{"formula": "process Br₂ + Se(GeH₃)(GeH₂OH) → SeBr(GeH₃) + GeH₂Br(OH) in the aqueous phase", "case": "purely implicit solvation in pure water, undissociated molecules at 1 M", "xc": "ωB97M-V/C-PCM//B3LYP-D4", "remark": "checked against only a few measurements", "Gibbs energy of reaction at 25 °C [kJ/mol]": -92.6}
{"formula": "the aqueous reaction CH3C(O)OOH + H10Si5 (SMILES [SiH2]1[SiH2][SiH2][SiH2][SiH2]1) → CH3COOH + H10OSi5 (SMILES O1[SiH2][SiH2][SiH2][SiH2][SiH2]1)", "case": "undissociated molecules at 1 mol/L in pure water, no explicit solvent", "xc": "LC-ωPBE-D3(BJ)/SMD//B3LYP-D4", "remark": "checked against only a few measurements", "Gibbs energy of reaction at 25 °C [kJ/mol]": -482.3}
{"formula": "process HOCl + Ge(OH)(GeH₃)₃ → HCl + Ge(OH)(GeH₃)₂(OGeH₃) in the aqueous phase", "case": "purely implicit solvation in pure water, undissociated molecules at 1 M", "xc": "r2SCAN-D4/SMD//B3LYP-D4", "remark": "checked against only a few measurements", "Gibbs energy of reaction at 25 °C [kJ/mol]": -275.4}
{"formula": "the aqueous reaction HCl + Se(GeH3)(GeH2OH) → SeH(GeH3) + GeH2Cl(OH)", "case": "undissociated molecules at 1 mol/L in pure water, no explicit solvent", "xc": "PBE0-D3(BJ)/SMD//B3LYP-D4", "remark": "checked against only a few measurements", "Gibbs energy of reaction at 25 °C [kJ/mol]": -19.9}
{"formula": "the aqueous reaction H3PO4 + Zr(OH)3(OZrF2(OH)) → ZrF2(OH)(OP(O)(OH)2) + Zr(OH)4", "case": "undissociated molecules at 1 mol/L in pure water, no explicit solvent", "xc": "ωB97M-V/C-PCM//B3LYP-D4", "remark": "checked against only a few measurements", "Gibbs energy of reaction at 25 °C [kJ/mol]": -8.1}
{"formula": "process H₂O₂ + Se(GeH₃)(GeH₂OH) → H₂O + Se(GeH₃)(OGeH₂OH) in the aqueous phase", "case": "purely implicit solvation in pure water, undissociated molecules at 1 M", "xc": "ωB97M-V/C-PCM//B3LYP-D4", "remark": "checked against only a few measurements", "Gibbs energy of reaction at 25 °C [kJ/mol]": -180.1}
{"formula": "process NH₂OH + Si(GeH₃)₄ → Si(GeH₃)₃(ONH₂) + GeH₄ in the aqueous phase", "case": "purely implicit solvation in pure water, undissociated molecules at 1 M", "xc": "ωB97M-V/C-PCM//B3LYP-D4", "remark": "checked against only a few measurements", "Gibbs energy of reaction at 25 °C [kJ/mol]": -35.0}
{"formula": "reaction of [Si(O)(OSiH₃)₃]⁻ with HF in water to give [Si(O)F(OSiH₃)₂]⁻ and SiH₃(OH)", "case": "purely implicit solvation in pure water, undissociated molecules at 1 M", "xc": "ωB97M-V/C-PCM//B3LYP-D4", "remark": "checked against only a few measurements; continuum solvation is poor at so high a charge", "Gibbs energy of reaction at 25 °C [kJ/mol]": -35.6}
{"formula": "reaction SiF₃(N(CH₃)₂) + H₂O → CH₃(NHCH₃) + SiF₃(OH) in aqueous solution", "case": "purely implicit solvation in pure water, undissociated molecules at 1 M", "xc": "DLPNO-CCSD(T)/CBS//B3LYP-D4 plus ωB97M-V/SMD solvation", "remark": "checked against only a few measurements", "Gibbs energy of reaction at 25 °C [kJ/mol]": -49.2}
{"formula": "formation of ZrF₂(OH)(OOH) and Zr(OH)₄ from H₂O₂ and Zr(OH)₃(OZrF₂(OH)) in an aqueous medium", "case": "purely implicit solvation in pure water, undissociated molecules at 1 M", "xc": "DLPNO-CCSD(T)/CBS//B3LYP-D4 plus ωB97M-V/SMD solvation", "remark": "checked against only a few measurements", "Gibbs energy of reaction at 25 °C [kJ/mol]": 5.5}
{"formula": "the aqueous reaction H3PO4 + H4O7Si4 (SMILES O[Si]12O[SiH]3O[SiH](O[SiH](O3)O1)O2) → H7O11PSi4 (SMILES O=P(O)(O)O[Si]1(O)O[SiH]2O[SiH](O)O[SiH](O2)O1)", "case": "undissociated molecules at 1 mol/L in pure water, no explicit solvent", "xc": "PBE0-D3(BJ)/SMD//B3LYP-D4", "remark": "checked against only a few measurements", "Gibbs energy of reaction at 25 °C [kJ/mol]": -56.6}